silicon, nearest-neighbor Cr_i–B_Si pair, charge +1, spin 2, about Cs symmetry, nucleus: Si with 4 Si at 2.35 to 2.36 Å, 4.81 Å from the atom with the most spin, mean of 3 alike / DD-PBE0 on HSE06 geometries / Voronoi spin population of the atom: 0.023 electrons